DFT results

the reaction Ru(acac)2(CO)2* → Ru(acac)2(CO)* + CO* on Ru(10-15) precovered with 5.9 O per nm², 1.69 nm² cell, acac: acetylacetonate; harmonic transition-state theory on rev-vdW-DF2 (remark: this method missed its lab check on clean surfaces' barriers; the layer rearranges into a higher form than its reference, and a lower one may exist; the search may have missed a lower arrangement of the layer; any barrier to entering the layer is left out; may be too fast, as any rise to the separated fragments isn't counted); log10 of the reaction probability per collision from the gas (300 °C, if the layer doesn't block it): 0.0